Crystal; Symmetry; Case; Functional; Result; measured
cubic RhCuK₂Cl₆; Fm3̄m, no. 225; -; DD-r2SCANH with spin-orbit coupling; computed electronic band gap 1.34 eV; -
tetragonal ZnK₃H₅; I4/mcm, no. 140; -; r2SCAN+rVV10; ΔHf -0.33 eV/atom; -
MnCoNiAl; F-43m; -; HSE06; computed electronic band gap 0.00 eV; -
tetragonal ZrScGe; P4/nmm, no. 129; -; r2SCAN; net magnetic moment μ 0.00 Bohr magnetons per atom; -
tetragonal CuNa₂KO₂; I4mm, no. 107; -; PBE; ΔHf -1.11 eV/atom; -
orthorhombic VBaO₃; Cmc2₁, no. 36; -; r2SCAN+U+rVV10; "ρ_calc 4.56 g/cc; energy above the convex hull of competing phases 88 meV per atom"; -
α-PbO; -; -; r2SCAN+rVV10; "ρ_calc 9.34 g/cc; cohesive energy per atom 4.25 eV/atom"; density = 9.14 g/cm³ (litharge), cohesive energy = 3.4214 eV per atom (red, 0 K)
orthorhombic ThAgKS₃; Cmcm, no. 63; -; r2SCAN; "ρ_calc 4.98 g/cc; energy above the convex hull of competing phases -20 meV per atom; cohesive energy per atom 4.72 eV/atom"; -
hexagonal Be₂NbScSi₂; P6̄m2, no. 187; spin-paired calculation; r2SCAN; V/N 13.8 Å3/atom; -
rhombohedral AlMg₂B₂; R3̄m, no. 166; -; r2SCAN; ΔHf -0.08 eV/atom; -
LiMn2SbO6; R3; -; r2SCAN; net magnetic moment μ 0.00 Bohr magnetons per atom; -
orthorhombic NiSc₆Si₃; Pmmm, no. 47; spin-paired calculation; PBE; V/N 19.1 Å3/atom; -
rhombohedral Pt₄NiY; R3m, no. 160; -; r2SCAN; "ρ_calc 15.58 g/cc; energy above the convex hull of competing phases 95 meV per atom; cohesive energy per atom 5.90 eV/atom; Fermi-level density of states 0.76 per eV per atom"; -
orthorhombic Co₂MoB₄; Immm, no. 71; -; PBE; ΔHf -0.41 eV/atom; -
BaMnCuAs2; P42/mmc; -; r2SCAN; "ρ_calc 6.07 g/cc; energy above the convex hull of competing phases 8 meV per atom; cohesive energy per atom 3.78 eV/atom; Fermi-level density of states 0.25 per eV per atom"; -
monoclinic Fe₂LiAs₂; P2₁, no. 4; -; r2SCAN; net magnetic moment μ 0.00 Bohr magnetons per atom; -
tetragonal V₂ZrH₅; I4₁/amd, no. 141; -; r2SCAN; "ρ_calc 5.34 g/cc; energy above the convex hull of competing phases 144 meV per atom; cohesive energy per atom 3.60 eV/atom; Fermi-level density of states 0.52 per eV per atom"; -
monoclinic AuLu₂O₂Br₃; P2₁/m, no. 11; -; HSE06; computed Eg^dir 2.78 eV; -
monoclinic PtHg₂I₆; P2₁/c, no. 14; -; HSE06; computed Eg^dir 1.54 eV; -
triclinic H₂IBrO₂; P1, no. 1; -; r2SCAN+D4; ΔHf -0.31 eV/atom; -
orthorhombic Cu₂NaRbO₄; Pmmn, no. 59; -; r2SCAN+rVV10, harmonic; "min ω_opt(Γ) (r2SCAN, < 0 if imaginary) 41 cm-1; max. phonon frequency at q = 0 (r2SCAN, without NAC) 721 cm-1; DFT (r2SCAN) frequency of the lowest-lying period-doubling lattice mode (imaginary taken as negative) 22 cm-1; frequency of the most unstable phonon mode from r2SCAN (negative, or 0 if all modes are stable) 0 cm-1; highest r2SCAN phonon frequency 736 cm-1; avg. phonon freq. (DFT, r2SCAN) 324 cm-1"; -
rhombohedral LiBrO₃; R3m, no. 160; -; r2SCAN; V/N 16.4 Å3/atom; -
Mo3Mn3C; Fd-3m; -; r2SCAN; V/N 12.9 Å3/atom; -
Na3Sb; Cmcm; -; PBE; "ρ_calc 2.61 g/cc; energy above the convex hull of competing phases 97 meV per atom; cohesive energy per atom 1.83 eV/atom; Fermi-level density of states 0.00 per eV per atom"; Na3Sb (hexagonal, P63/mmc): density = 2.67 g/cm³ (calculated from crystal structure)
NiCrOF5; P1; -; r2SCAN+U; "maximum on-site magnetic moment 1.70 μ_B; net magnetization 0.00 T; energy advantage of parallel spin alignment over the best alternative arrangement -2.5 meV per magnetic atom"; -
RbPt2Te3; R-3m; -; PBE; ΔHf -0.60 eV/atom; -
monoclinic NiCoTe₂O₆; P2₁, no. 4; -; r2SCAN+U; net magnetic moment μ 0.10 Bohr magnetons per atom; -
monoclinic BiZr₂; C2/m, no. 12; -; PBE; ΔHf -0.33 eV/atom; -
CrPt6Ge; I-42m; -; PBE; "maximum on-site magnetic moment 2.87 μ_B; net magnetization 0.30 T; spin polarization ratio at the Fermi energy (absolute value) 36 %; energy advantage of parallel spin alignment over the best alternative arrangement 62 meV per magnetic atom"; -
MgZr2SiSb2; P-4m2; -; r2SCAN; net magnetic moment μ 0.00 Bohr magnetons per atom; -
cubic SnTa₆Ge; Pm3̄, no. 200; spin-paired calculation; r2SCAN; bulk modulus K 196 GPa; -
tetragonal AlZn₂RbAs₂Se; P4₂/mmc, no. 131; -; r2SCAN+rVV10; "ρ_calc 4.55 g/cc; cohesive energy per atom 3.04 eV/atom"; -